First-principles data

orthorhombic TiSi2 (titanium silicide) in #70, yttrium at the titanium position by PBEsol on r2SCAN geometries (remark: not checked against measurements) -> heat of solution of yttrium (references: bulk Y and bulk Ti) 2.17 eV
ZrN in Fm-3m, interstitial Ir by PBEsol on r2SCAN geometries (remark: not checked against measurements; it pushes an atom of N off its site) -> solution energy of Ir relative to bulk Ir 8.95 eV
HfN in Fm-3m, Ca on Hf's site, rich limits set by the pure elements or spontaneous vacancies, ignoring other compounds by RPBE on r2SCAN geometries (remark: not checked against measurements) -> solution energy of Ca under Hf-rich conditions, relative to bulk Ca 0.08 eV, solution energy of Ca under N-rich conditions, relative to bulk Ca -0.69 eV
orthorhombic ZrSi2 (zirconium silicide) in #63, gallium at the zirconium position by r2SCAN meta-GGA (remark: not checked against measurements) -> heat of solution of gallium (references: bulk Ga and bulk Zr) 4.57 eV
Mo_i in amorphous Ta50C25N25, geometry-optimized from the largest cavities, site average by r2SCAN meta-GGA (remark: not checked against measurements; a learned potential made the glass; an estimate, as the glass settled further at some sites; the glass settled further at some sites) -> solution energy relative to bulk Mo 0.36 eV
hexagonal Pd2Si (palladium silicide) in #189, calcium at the palladium position, lowest-energy inequivalent site by PBEsol on r2SCAN geometries (remark: not checked against measurements) -> heat of solution of calcium (references: bulk Ca and bulk Pd) 0.10 eV
cubic RuSi (ruthenium silicide) in #221, indium interstitial by r2SCAN meta-GGA (remark: not checked against measurements; it pushes an atom of Si off its site) -> solution energy of In relative to bulk In 8.09 eV
hexagonal ZrB2 (zirconium boride) in #191, titanium at the zirconium position, chemical potentials bounded by the elemental phases or spontaneous vacancy formation, competing compounds not considered by RPBE on r2SCAN geometries (remark: not checked against measurements; may not be converged with the cell's size) -> solution energy of Ti under Zr-rich conditions, relative to bulk Ti 0.28 eV, solution energy of Ti under B-rich conditions, relative to bulk Ti -2.71 eV
vitreous Sc2O3, one triplet O2 molecule, most stable location in one simulation box, center-to-nearest-atom distance in undisturbed glass: 1.01 Å, shortest contact: O···Sc 2.21 Å by r2SCAN+rVV10 (remark: not checked against measurements; a learned potential made the glass; bonds of the glass change; the search can miss sites where the gas takes an electron or reacts; the gas is partly an ion, which semilocal DFT favours; some of the gas's spin passes to the glass) -> solution energy (relative to the free gas, negative if bound) 1.32 eV, zero-point energy (ZPE) contribution to the energy of solution 0.06 eV
IrSi in Pnma, Pt on Si's site, rich limits set by the pure elements or spontaneous vacancies, ignoring other compounds by RPBE on r2SCAN geometries (remark: not checked against measurements) -> solution energy of Pt under Ir-rich conditions, relative to bulk Pt 1.45 eV, solution energy of Pt under Si-rich conditions, relative to bulk Pt 2.78 eV
one extra Mg atom in a BPSG network with three B and two P to every 14 Si, q = 0, average of the lowest-energy sites of the cells by PBEsol on r2SCAN geometries (remark: not checked against measurements; the glass is a bond-switching model) -> solution energy relative to bulk Mg -1.66 eV, solution energy relative to a free Mg atom -3.37 eV
vitreous GeS2, one HF molecule, most stable location in one simulation box, center-to-nearest-atom distance in undisturbed glass: 2.52 Å, shortest contact: H···S 1.92 Å by r2SCAN+rVV10 (remark: not checked against measurements; a learned potential made the glass) -> solution energy (relative to the free gas, negative if bound) -0.68 eV, zero-point energy (ZPE) contribution to the energy of solution 0.04 eV
an extra La atom in amorphous ZrSiO4, charge +2, Fermi level at mid-gap, mean over cells' lowest sites by PBEsol on r2SCAN geometries (remark: not checked against measurements; a learned potential made the glass; charge or spin leaves the guest in some cells) -> solution energy relative to bulk La -4.35 eV, solution energy relative to a free La atom -9.09 eV
hexagonal TaB2 (tantalum boride) in #191, beryllium at the tantalum position by r2SCAN meta-GGA (remark: not checked against measurements; the ideal crystal is unstable in this method) -> heat of solution of beryllium (references: bulk Be and bulk Ta) 1.84 eV
trigonal intermetallic Ni2Al3 in #164, copper at the nickel position by optB86b-vdW on r2SCAN geometries (remark: not checked against measurements) -> heat of solution of copper (references: bulk Cu and bulk Ni) 0.84 eV
NiSi in Pnma, Rh on Si's site, rich limits set by the pure elements or spontaneous vacancies, ignoring other compounds by r2SCAN meta-GGA (remark: not checked against measurements; may not be converged with the cell's size) -> solution energy of Rh under Ni-rich conditions, relative to bulk Rh 0.68 eV, solution energy of Rh under Si-rich conditions, relative to bulk Rh 1.63 eV